Relaxed structures from a DFT study of the ligand transfer F* + Al(CH3)3 → CH3* + AlF(CH3)2, which hands CH3 to a top Hf atom (originally bonded to 5 F and 3 O; already with 1 CH3 in place of as many F) on fluorinated monoclinic HfO2(-111), with 18.3 F per nm²

They can include metastable forms and reference structures, such as a clean host or a free molecule. Learned potentials proposed many of the starting structures, and made any amorphous part.

A slab (AlC4F47H12Hf36O48), relaxed in r2SCAN+rVV10 with the first 48 atoms held:
148
Lattice="11.8704 0 0 -4.9449 11.0328 0 0 0 27.5" pbc="T T F"
F 9.338 1.95 6.002
F 3.736 5.632 6
F -1.868 9.308 6
F 6.496 1.331 6.55
F 0.893 5.012 6.549
F 7.156 8.689 6.55
F 2.478 2.904 6.79
F 8.741 6.584 6.793
F 3.136 10.257 6.793
F -0.059 2.375 6.91
F 6.208 6.051 6.912
F 0.603 9.726 6.913
F 7.902 3.656 7.112
F 2.297 7.333 7.113
F -3.308 11.009 7.113
F 10.588 0.273 7.436
F 4.982 3.952 7.436
F -0.624 7.63 7.437
O 4.238 0.622 7.831
Hf 9.644 2.478 7.787
O -1.368 4.301 7.831
Hf 4.039 6.155 7.787
O 4.898 7.978 7.832
Hf -1.566 9.832 7.786
Hf 6.326 0.195 8.047
Hf 0.721 3.875 8.045
Hf 6.986 7.552 8.046
Hf 3.796 2.488 8.232
Hf -1.809 6.166 8.234
Hf 4.457 9.844 8.233
F 8.348 0.873 8.5
F 2.743 4.551 8.499
F -2.862 8.229 8.502
Hf 0.484 0.349 8.714
Hf 6.749 4.027 8.713
Hf 1.143 7.705 8.713
F 1.806 2.053 8.871
O 5.873 2.157 8.941
F 8.072 5.729 8.873
O 0.267 5.835 8.941
F 2.467 9.407 8.875
O 6.533 9.512 8.942
O -0.677 2.062 9.205
O 5.588 5.74 9.205
O -0.017 9.419 9.206
O 8.494 3.226 9.455
O 2.889 6.904 9.455
O -2.716 10.583 9.456
O 3.815 2.914 10.171
O -1.796 6.582 10.171
O 4.47 10.272 10.176
O 6.604 0.209 10.493
O 1.001 3.873 10.48
O 7.262 7.566 10.483
O 0.215 0.247 10.82
O 6.475 3.93 10.817
O 0.87 7.603 10.814
Hf 5.508 1.973 11.093
Hf -0.092 5.642 11.083
Hf 6.145 9.341 11.112
O 4.208 0.42 11.271
Hf -0.295 2.306 11.3
O -1.389 4.097 11.273
Hf 5.973 5.998 11.298
O 4.863 7.777 11.253
Hf 0.367 9.667 11.297
O 9.622 1.693 11.522
Hf 8.528 3.481 11.52
Hf 2.925 7.146 11.509
O -1.589 9.033 11.529
Hf -2.676 10.824 11.504
O 4.034 5.36 11.552
Hf 8.361 0.133 11.735
Hf 2.742 3.8 11.718
Hf -2.868 7.469 11.705
O 1.776 1.84 11.989
O 8.005 5.542 11.995
O 2.418 9.203 11.977
O 1.645 5.573 12.334
O 7.242 1.915 12.354
O -3.975 9.252 12.36
O 4.418 2.849 12.642
O -1.157 6.533 12.628
O 5.107 10.232 12.668
O -0.267 2.486 13.343
O 0.378 9.898 13.344
O 6.025 6.336 13.361
O 8.898 3.773 13.586
O 3.318 7.413 13.599
O -2.341 11.027 13.615
O 2.354 3.603 13.86
F 6.381 3.789 13.905
O -3.202 7.278 13.857
F 0.851 7.391 13.934
O 2.996 10.975 13.855
Hf 1.461 1.743 14.086
Hf 7.747 5.436 14.115
Hf 2.134 9.123 14.065
F 0.15 0.002 14.167
F 5.467 1.194 14.286
F -0.099 4.862 14.314
F 6.155 8.68 14.467
Hf 4.418 3.276 14.576
Hf -1.128 6.94 14.561
Hf -3.594 9.248 14.638
Hf 7.48 1.932 14.733
Hf 1.937 5.566 14.744
Hf 5.029 10.679 14.672
O 9.542 1.553 14.91
O 4.029 5.17 14.864
O -1.548 8.806 14.948
Hf 4.851 7.005 15.009
Hf -1.44 3.331 15.068
Hf -0.749 10.66 15.07
F 3.24 1.791 15.366
F -2.323 5.502 15.395
F 3.843 9.149 15.377
F 0.355 2.219 15.695
F 6.576 5.853 15.704
F 0.994 9.484 15.687
F 8.201 3.504 15.834
F 2.771 7.005 15.926
F -2.866 10.684 15.921
F 5.788 2.815 15.967
F 0.21 6.511 16
F 7.381 0.764 16.223
F 1.801 4.419 16.24
F 7.964 8.236 16.207
F 5.975 10.493 16.327
F 4.539 0.164 16.838
F 5.2 7.595 16.846
C -1.249 3.651 17.219
H -0.259 4.033 17.487
H 10.545 2.66 17.689
H 9.857 4.288 17.668
H 5.334 4.478 17.663
H 3.625 4.986 17.688
C 4.576 5.03 18.228
H 7.707 6.442 18.513
Al 5.168 6.865 18.696
H 2.869 8.018 18.873
H 4.415 4.45 19.143
H 7.414 8.09 19.063
C 7.066 7.056 19.155
C 3.817 8.089 19.418
H 4.14 9.134 19.371
H 7.27 6.747 20.186
H 3.583 7.884 20.468

A slab (AlC4F47H12Hf36O48), relaxed in r2SCAN+rVV10 with the first 48 atoms held:
148
Lattice="11.8704 0 0 -4.9449 11.0328 0 0 0 27.5" pbc="T T F"
F 9.338 1.95 6.002
F 3.736 5.632 6
F -1.868 9.308 6
F 6.496 1.331 6.55
F 0.893 5.012 6.549
F 7.156 8.689 6.55
F 2.478 2.904 6.79
F 8.741 6.584 6.793
F 3.136 10.257 6.793
F -0.059 2.375 6.91
F 6.208 6.051 6.912
F 0.603 9.726 6.913
F 7.902 3.656 7.112
F 2.297 7.333 7.113
F -3.308 11.009 7.113
F 10.588 0.273 7.436
F 4.982 3.952 7.436
F -0.624 7.63 7.437
O 4.238 0.622 7.831
Hf 9.644 2.478 7.787
O -1.368 4.301 7.831
Hf 4.039 6.155 7.787
O 4.898 7.978 7.832
Hf -1.566 9.832 7.786
Hf 6.326 0.195 8.047
Hf 0.721 3.875 8.045
Hf 6.986 7.552 8.046
Hf 3.796 2.488 8.232
Hf -1.809 6.166 8.234
Hf 4.457 9.844 8.233
F 8.348 0.873 8.5
F 2.743 4.551 8.499
F -2.862 8.229 8.502
Hf 0.484 0.349 8.714
Hf 6.749 4.027 8.713
Hf 1.143 7.705 8.713
F 1.806 2.053 8.871
O 5.873 2.157 8.941
F 8.072 5.729 8.873
O 0.267 5.835 8.941
F 2.467 9.407 8.875
O 6.533 9.512 8.942
O -0.677 2.062 9.205
O 5.588 5.74 9.205
O -0.017 9.419 9.206
O 8.494 3.226 9.455
O 2.889 6.904 9.455
O -2.716 10.583 9.456
O 3.815 2.914 10.171
O -1.795 6.582 10.172
O 4.47 10.272 10.176
O 6.604 0.209 10.492
O 1.001 3.873 10.481
O 7.262 7.567 10.483
O 0.214 0.248 10.82
O 6.475 3.93 10.817
O 0.87 7.603 10.814
Hf 5.508 1.973 11.092
Hf -0.092 5.642 11.084
Hf 6.144 9.341 11.112
O 4.208 0.42 11.27
Hf -0.295 2.306 11.301
O -1.389 4.097 11.274
Hf 5.973 5.998 11.297
O 4.862 7.777 11.25
Hf 0.368 9.668 11.297
O 9.623 1.693 11.523
Hf 8.528 3.48 11.521
Hf 2.924 7.147 11.509
O -1.588 9.033 11.53
Hf -2.676 10.825 11.503
O 4.034 5.36 11.551
Hf 8.361 0.133 11.735
Hf 2.742 3.799 11.718
Hf -2.867 7.469 11.704
O 1.776 1.839 11.989
O 8.006 5.541 11.994
O 2.417 9.205 11.977
O 1.645 5.573 12.335
O 7.242 1.914 12.354
O -3.975 9.252 12.359
O 4.419 2.847 12.642
O -1.156 6.533 12.629
O 5.106 10.232 12.667
O -0.266 2.488 13.344
O 0.379 9.9 13.345
O 6.026 6.34 13.358
O 8.894 3.771 13.589
O 3.319 7.417 13.598
O -2.34 11.026 13.614
O 2.353 3.602 13.86
F 6.383 3.787 13.904
O -3.201 7.279 13.855
F 0.851 7.392 13.938
O 2.998 10.975 13.858
Hf 1.46 1.743 14.087
Hf 7.747 5.437 14.112
Hf 2.135 9.124 14.066
F 0.15 0.002 14.163
F 5.47 1.198 14.294
F -0.101 4.863 14.318
F 6.155 8.68 14.464
Hf 4.418 3.278 14.576
Hf -1.128 6.939 14.563
Hf -3.593 9.25 14.631
Hf 7.484 1.935 14.735
Hf 1.938 5.565 14.746
Hf 5.031 10.678 14.671
O 9.545 1.551 14.911
O 4.027 5.173 14.855
Hf 4.852 7.007 15.008
O -1.547 8.806 14.951
Hf -1.44 3.332 15.076
Hf -0.749 10.66 15.07
F 3.243 1.79 15.365
F -2.326 5.503 15.394
F 3.848 9.146 15.38
F 0.353 2.215 15.697
F 6.562 5.834 15.693
F 0.998 9.487 15.688
F 8.212 3.496 15.843
F 2.772 7.006 15.926
F -2.868 10.686 15.918
F 5.786 2.831 15.972
F 0.21 6.511 16.004
F 7.378 0.772 16.226
F 1.809 4.415 16.239
F 7.957 8.238 16.199
F 5.977 10.49 16.325
F 4.533 0.155 16.842
F 5.215 7.568 16.853
C -1.242 3.663 17.222
H -0.242 4.012 17.495
H 4.852 4.486 17.478
H 10.516 2.677 17.695
H 9.882 4.324 17.667
H 3.347 5.256 18.032
H 7.763 5.872 18.04
C 4.4 5.091 18.274
Al 5.409 6.752 18.667
C 7.36 6.532 18.815
H 7.907 7.477 18.76
H 4.408 4.44 19.156
H 3.457 8.308 19.293
H 4.991 9.116 19.611
C 4.475 8.152 19.667
H 7.619 6.074 19.776
H 4.383 7.908 20.73

A slab (AlC4F47H12Hf36O48), relaxed in r2SCAN+rVV10 with the first 48 atoms held:
148
Lattice="11.8704 0 0 -4.9449 11.0328 0 0 0 27.5" pbc="T T F"
F 9.338 1.95 6.002
F 3.736 5.632 6
F -1.868 9.308 6
F 6.496 1.331 6.55
F 0.893 5.012 6.549
F 7.156 8.689 6.55
F 2.478 2.904 6.79
F 8.741 6.584 6.793
F 3.136 10.257 6.793
F -0.059 2.375 6.91
F 6.208 6.051 6.912
F 0.603 9.726 6.913
F 7.902 3.656 7.112
F 2.297 7.333 7.113
F -3.308 11.009 7.113
F 10.588 0.273 7.436
F 4.982 3.952 7.436
F -0.624 7.63 7.437
O 4.238 0.622 7.831
Hf 9.644 2.478 7.787
O -1.368 4.301 7.831
Hf 4.039 6.155 7.787
O 4.898 7.978 7.832
Hf -1.566 9.832 7.786
Hf 6.326 0.195 8.047
Hf 0.721 3.875 8.045
Hf 6.986 7.552 8.046
Hf 3.796 2.488 8.232
Hf -1.809 6.166 8.234
Hf 4.457 9.844 8.233
F 8.348 0.873 8.5
F 2.743 4.551 8.499
F -2.862 8.229 8.502
Hf 0.484 0.349 8.714
Hf 6.749 4.027 8.713
Hf 1.143 7.705 8.713
F 1.806 2.053 8.871
O 5.873 2.157 8.941
F 8.072 5.729 8.873
O 0.267 5.835 8.941
F 2.467 9.407 8.875
O 6.533 9.512 8.942
O -0.677 2.062 9.205
O 5.588 5.74 9.205
O -0.017 9.419 9.206
O 8.494 3.226 9.455
O 2.889 6.904 9.455
O -2.716 10.583 9.456
O 3.812 2.916 10.169
O -1.796 6.59 10.173
O 4.472 10.269 10.175
O 6.603 0.202 10.482
O 0.994 3.879 10.477
O 7.262 7.559 10.479
O 0.212 0.25 10.819
O 6.477 3.929 10.816
O 0.871 7.607 10.814
Hf 5.502 1.972 11.089
Hf -0.101 5.647 11.087
Hf 6.164 9.33 11.094
O 4.212 0.418 11.269
Hf -0.293 2.311 11.303
O -1.396 4.098 11.272
Hf 5.973 5.99 11.289
O 4.871 7.776 11.267
Hf 0.369 9.666 11.299
O 9.627 1.685 11.537
Hf 8.529 3.473 11.518
O 4.027 5.362 11.533
Hf 2.922 7.146 11.505
O -1.576 9.036 11.54
Hf -2.679 10.823 11.516
Hf 8.345 0.13 11.721
Hf 2.737 3.809 11.712
Hf -2.867 7.483 11.721
O 1.772 1.851 11.98
O 8.017 5.535 11.995
O 2.423 9.203 11.989
O 7.239 1.902 12.338
O 1.638 5.581 12.328
O -3.963 9.253 12.335
O 4.423 2.861 12.635
O -1.166 6.536 12.642
O 5.094 10.223 12.652
O -0.251 2.545 13.345
O 5.994 6.24 13.351
O 0.404 9.912 13.354
O 2.645 0.042 13.612
O 8.891 3.732 13.604
O 3.319 7.391 13.593
F 0.172 0.057 13.94
O 2.365 3.63 13.859
F 6.411 3.744 13.93
O -3.229 7.287 13.863
F 0.84 7.403 13.941
O 3.028 10.974 13.864
Hf 1.486 1.764 14.077
Hf 7.754 5.429 14.097
Hf 2.153 9.118 14.085
F 5.482 1.227 14.308
F -0.098 4.878 14.343
F 6.177 8.566 14.308
Hf 4.431 3.283 14.574
Hf -1.151 6.96 14.574
Hf 5.114 10.656 14.591
Hf 7.511 1.915 14.74
Hf 1.922 5.58 14.768
Hf -3.677 9.256 14.766
O 9.596 1.49 14.963
O 4.014 5.165 14.952
Hf 4.854 6.983 14.978
O -1.585 8.826 14.959
Hf -0.748 10.66 15.044
Hf -1.427 3.313 15.07
F 3.945 9.148 15.331
F 3.24 1.826 15.379
F -2.332 5.488 15.379
F 0.351 2.154 15.693
F 6.587 5.829 15.693
F 1.007 9.479 15.692
F 8.262 3.429 15.881
F 2.738 7.077 15.898
F -2.867 10.723 15.924
F 5.746 2.886 16.014
F 0.188 6.537 16.016
F 6.481 10.205 15.997
F 7.313 0.789 16.234
F 8.041 8.092 16.248
F 1.807 4.441 16.271
F 4.524 0.159 16.82
F 5.217 7.562 16.815
C -1.184 3.685 17.209
H -0.174 3.985 17.497
H -1.906 4.379 17.644
H 10.512 2.706 17.682
H 4.682 10.52 17.685
H 3.045 9.843 17.817
C 4.025 9.887 18.3
H 2.62 6.737 18.646
Al 4.828 8.117 18.68
H 4.018 5.668 18.768
H 7.294 8.851 18.924
C 3.609 6.63 19.103
H 7.144 7.124 19.232
H 3.876 10.455 19.225
C 6.656 8.092 19.387
H 3.445 6.522 20.18
H 6.679 8.28 20.466
